{"formula": "Sc6RhTe2(11-20) surface", "sg": "P-62m", "case": "outermost layer 2 Sc, subsurface RhTe2", "xc": "r2SCAN meta-GGA", "workfunction [eV]": 3.0}
{"formula": "Y3ZrZn4(001) surface", "sg": "P4/mmm", "case": "outermost layer Zn, subsurface Y, Zn and Zr", "xc": "r2SCAN meta-GGA", "workfunction [eV]": 4.2}
{"formula": "Ta4AlC3", "sg": "P63/mmc", "case": "(10-11) surface, ending in C (out of TaC) over C, Ta, Ta (out of TaC) and Ta", "xc": "r2SCAN meta-GGA", "workfunction [eV]": 4.7}
{"formula": "HfFe6Ga6(011) surface", "sg": "Immm", "case": "outermost layer 2 Ga, subsurface Fe", "xc": "r2SCAN meta-GGA", "workfunction [eV]": 4.6}
{"formula": "SrMg11Ag(110) surface", "sg": "C2/m", "case": "outermost layer SrMg4, subsurface Mg", "xc": "r2SCAN meta-GGA", "workfunction [eV]": 3.4}
{"formula": "Ru2B3", "sg": "P63/mmc", "case": "(0001) surface, ending in Ru over B and B", "xc": "r2SCAN meta-GGA", "workfunction [eV]": 4.0}
{"formula": "Sr2Rh3Ir(0001) surface", "sg": "R-3m", "case": "outermost layer Ir, subsurface Sr", "xc": "r2SCAN meta-GGA", "workfunction [eV]": 3.0}
{"formula": "Fe2AuAl3(001) surface", "sg": "P4/mmm", "case": "outermost layer Au, subsurface Al", "xc": "r2SCAN meta-GGA", "workfunction [eV]": 5.0}
{"formula": "WAl2(10-10) surface", "sg": "P6_422", "case": "outermost layer W, subsurface 2 Al", "xc": "r2SCAN meta-GGA", "workfunction [eV]": 3.9}
{"formula": "η-Ti3NiAl2O(110) surface", "case": "outermost layer half a plane of Al, subsurface Ti2NiAl2O", "xc": "r2SCAN meta-GGA", "workfunction [eV]": 3.9}
{"formula": "RuNbO4(101) surface", "sg": "I4_1md", "case": "outermost layer half a plane of Ru, subsurface O", "xc": "r2SCAN meta-GGA", "workfunction [eV]": 4.6}
{"formula": "Zr5Sn3P(0001) surface", "sg": "P6_3/mcm", "case": "outermost layer half a plane of Zr2P, subsurface Zr3Sn3", "xc": "r2SCAN meta-GGA", "workfunction [eV]": 3.6}
{"formula": "TmAuIn(0001) surface", "sg": "P-62m", "case": "outermost layer Au2In3, subsurface Tm3Au", "xc": "r2SCAN meta-GGA", "workfunction [eV]": 4.4}
{"formula": "SrCa3Cu(001) surface", "sg": "P2_1/m", "case": "outermost layer Sr, subsurface Ca", "xc": "r2SCAN meta-GGA", "workfunction [eV]": 2.6}
{"formula": "Sr2Ni4InSb3", "sg": "P-4m2", "case": "(001) surface, ending in Sr over Sb", "xc": "r2SCAN meta-GGA", "workfunction [eV]": 2.2}
{"formula": "HfRh4Zn2Ga(100) surface", "sg": "P4/mmm", "case": "outermost layer Rh2ZnGa, subsurface HfRh2Zn", "xc": "r2SCAN meta-GGA", "workfunction [eV]": 4.6}
{"formula": "BaSrMg2", "sg": "Fm-3m", "case": "(100) surface, ending in 2 Mg over BaSr", "xc": "r2SCAN meta-GGA", "workfunction [eV]": 3.4}
{"formula": "ScAuGe(10-12) surface", "sg": "P6_3mc", "case": "outermost layer half a plane of Au, subsurface Ge and 2 Sc", "xc": "r2SCAN meta-GGA", "workfunction [eV]": 3.8}
{"formula": "CaNi2Si2(001) surface", "sg": "I4/mmm", "case": "outermost layer Si, subsurface 2 Ni", "xc": "r2SCAN meta-GGA", "workfunction [eV]": 4.7}
{"formula": "BaGaN(11-2) surface", "sg": "C2/m", "case": "outermost layer Ga, subsurface Ba2N2", "xc": "r2SCAN meta-GGA", "workfunction [eV]": 2.4}
{"formula": "TiFe6Ge6", "sg": "P6/mmm", "case": "(10-10) surface, ending in TiFe2Ge2 over 2 Ge", "xc": "r2SCAN meta-GGA", "workfunction [eV]": 4.2}
{"formula": "Ni2VSn(31-1) surface", "sg": "C2/m", "case": "outermost layer Ni2VSn, subsurface Ni2VSn", "xc": "r2SCAN meta-GGA", "workfunction [eV]": 4.4}
{"formula": "LaFe12B6", "sg": "R-3m", "case": "(10-11) surface, ending in 2 Fe over Fe", "xc": "r2SCAN meta-GGA", "workfunction [eV]": 4.1}
{"formula": "Y3RhSi2(101) surface", "sg": "Pnma", "case": "outermost layer Y, subsurface Y and YSi2", "xc": "r2SCAN meta-GGA", "workfunction [eV]": 3.0}
{"formula": "Pt2AuAl(001) surface", "sg": "P4/mmm", "case": "outermost layer Au, subsurface Pt", "xc": "r2SCAN meta-GGA", "workfunction [eV]": 5.2}
{"formula": "stannite Cu2MnSnSe4(103) surface", "sg": "I-42m", "case": "outermost layer half a plane of Cu, subsurface Se and Sn", "xc": "r2SCAN meta-GGA", "workfunction [eV]": 5.2}
{"formula": "FeSnRuO6(001) surface", "sg": "P4_2nm", "case": "outermost layer half a plane of SnO2, subsurface RuO2", "xc": "r2SCAN meta-GGA", "workfunction [eV]": 5.5}
{"formula": "TaH(110) surface", "sg": "Cccm", "case": "outermost layer half a plane of TaH2, subsurface Ta", "xc": "r2SCAN meta-GGA", "workfunction [eV]": 4.1}
{"formula": "MgZr2Ag(101) surface", "sg": "P4mm", "case": "outermost layer half a plane of Zr, subsurface Zr and Mg", "xc": "r2SCAN meta-GGA", "workfunction [eV]": 3.5}
{"formula": "Sc6Al2O(100) surface", "sg": "Fm-3m", "case": "outermost layer Sc2Al2, subsurface Sc4O", "xc": "r2SCAN meta-GGA", "workfunction [eV]": 3.2}
{"formula": "Ba3Sc2HfO9(0001) surface", "sg": "P-3m1", "case": "outermost layer BaO3, subsurface Sc", "xc": "r2SCAN meta-GGA", "workfunction [eV]": 6.1}
{"formula": "Ca4ZnGa3(001) surface", "sg": "Pmm2", "case": "outermost layer Ca, subsurface Ga, Ga, Ca, Ca and Zn", "xc": "r2SCAN meta-GGA", "workfunction [eV]": 2.7}